Simulation summary

Formula; Space group; Case; experimental value; Method; Remark; Result
melt-quenched amorphous InGaZnO4 (quench rate 3 K/ps); -; O atom (neighbours Ga at 1.84 Å (which has 4 O), Ga at 1.87 Å (4 O), Zn at 1.97 Å (4 O)), quenched sample no. 4, free of defects, convolved with a 1 eV broadening function, energies calibrated on the observed peak of ZnO; -; r2SCAN with a full core hole; "not checked against measurements; a learned potential made the glass"; height of the only peak in the O K-edge absorption cross-section 1.13 Mb
a-In–Ga–Zn–O with cation ratio In:Ga:Zn = 3:1:2; -; "O atom (bonded to 2 In and 1 Ga; 3.86 Å from the defect) at interstitial H (charge +1; as a hydroxyl; nearest metals Zn at 2.5 Å, In at 2.5 Å, Zn at 2.7 Å, In at 2.8 Å and Ga at 3.5 Å)"; -; LAK on r2SCAN geometries; "such values missed their lab check; a learned potential made the glass; includes a lasting rearrangement of the glass"; ¹⁷O quadrupole coupling C_Q (eQV_zz/h) 4.30 MHz
polar orthorhombic (Pca21) ZrO2 with La on 12.5% of the cation sites and Nb on 12.5% of the cation sites; -; stress-free, one quasi-random Zr24La4Nb4O64 cell; -; r2SCAN+rVV10; the polar phase is strongly distorted; "cell volume normalized per cation site 35.57 Å3; ⟨δ_polar⟩ of the anions from fluorite sites 0.159 Å"
pair of neutral C and Sr atoms in vacuum; -; ΔE = E_pair − ΣE_atom, lowest electronic state identified; -; scalar-relativistic PBE0; not checked against measurements; "E_int at R = 1.5 Å 2.902 eV; E_int at R = 1.6 Å 1.407 eV; E_int at R = 1.8 Å -0.284 eV; E_int at R = 2 Å -1.478 eV"
a free-standing (210) film of 16 cation layers cut from rock salt (Fm-3m) MgO; -; 2×1 cell, with 2 H2O taken up on each face per 39 Å² cell; -; one-shot HSE06 on r2SCAN+rVV10 orbitals and geometries; "not checked against measurements; sensitive to the arrangement of H; the k-mesh can miss a band edge"; electron affinity E_vac − EC (bulk EC, avg. of both faces) -0.73 eV
AlH(CH3)Br adsorbed on Al-terminated γ-TiAl(110); -; -; -; rev-vdW-DF2; some starts fell apart, so it may be short-lived; "C–H bond distance in the adsorbate 1.10 Å; Al–H bond distance in the adsorbate 1.80 Å"
the aqueous oxidation of the Ge-Si bond of Ge(SiH3)(OH)2-SiH3 (a cluster model of SiGe) by H2O2; -; 2 further explicit waters, etchant at 1 mol/L, multistep oxidation; -; ωB97M-V/C-PCM//B3LYP-D4; "this method missed its lab check; ωB97M-V's barriers for Ge and SiGe are far above those from measured etch rates"; "Gibbs free energy barrier at 25 °C (largest rise from the reactants or any preceding minimum) 86.2 kJ/mol; decadic logarithm of the Eyring–Polanyi rate per bond in s⁻¹ at 25 °C with etchant at 1 mol dm⁻³ -2.3"
trisilylamine adsorbed on AlN(0001), with NH2 on three in four of the top Al atoms and NH3 on the rest; -; coverage 1.00 per nm², intact; -; r2SCAN+rVV10; the slab has an unscreened polarization field; "q_ads (Bader, net) -0.01 e; adsorption-induced change in vacuum level, ΔE_vac 0.21 eV"
oxygen vacancy (V_O) in amorphous indium gallium oxide with In:Ga = 1:2; -; mean across sites, EF at CBM, reservoir ½O2; -; r²SCAN; "a learned potential made the glass; not checked against measurements"; E_f (q = +2) 3.57 eV
gas-phase electron-impact dissociative ionization NbO2Cl + e⁻ → Cl⁺ + NbO2 + 2e⁻; -; -; -; ωB97M-V//ωB97X-D3(BJ); not checked against measurements; thermochemical threshold at 0 K 17.78 eV
polar orthorhombic (Pca21) HfO2 with Si on 6.25% of the cation sites; -; (001) film at -3% biaxial strain, one quasi-random Hf30Si2O64 cell, uniform polarization reversal through the tetragonal structure; -; r²SCAN; "not checked against measurements; the tetragonal structure is distorted"; "switching barrier Eb 99.5 meV per formula unit; ΔE(reversed − initial), same dopant site occupancy 13.7 meV per formula unit; switched charge density along c divided by two (Ps) 55.7 μC/cm2"
the reaction CH3CH2CH* → CH3CH2C* + H* on Ir(211); -; -; -; rev-vdW-DF2; this method missed its lab check; activation energy (Ea) relative to the adsorbed reactant state 0.31 eV
SiBr(CH3)2 on the (110) surface of molybdenum; -; -; -; rev-vdW-DF2; some starts fell apart, so it may be short-lived; "nearest surface Mo distance from adsorbate Br 2.69 Å; length of the longest C-Si bond within the adsorbed species 1.93 Å; Si–Br bond distance in the adsorbate 2.66 Å"
SiI3N(C(CH3)(NCH3))(CH3) adsorbed on the mixed Co/Si-terminated CoSi(100) surface; -; -; -; rev-vdW-DF2; "a lower, chelated state may have been missed; some starts fell apart, so it may be short-lived"; "change in zero-point energy upon adsorption 0.01 eV; total net Bader charge summed over the adsorbate atoms -0.58 e; work-function difference between the surface with and without the adsorbate, one adsorbate per 1.56 nm² -0.69 eV; maximum harmonic vibrational wavenumber of the adsorbate 3054 cm⁻¹"
TiN; Fm-3m, #225; -; formation enthalpy = -338 kJ/mol (cubic, 298 K); optB86b-vdW on r2SCAN geometries; -; formation energy -1.94 eV atom⁻¹
amorphous Ga2O3 (a-Ga2O3); -; O atom (neighbours Ga at 1.86 Å (which has 4 O), Ga at 1.87 Å (5 O), Ga at 1.93 Å (5 O)), quenched sample no. 4, free of defects, convolved with a 1 eV broadening function, energies calibrated on the observed peak of ZnO; -; r2SCAN with a full core hole; "not checked against measurements; a learned potential made the glass"; "O K-edge XANES peak height (absolute cross section, peak 1 of 3) 1.62 Mb; O K-edge absorption cross section at the 2nd of 3 peaks 0.68 Mb; O K-edge XANES peak cross-section (peak 3 of 3) 0.79 Mb"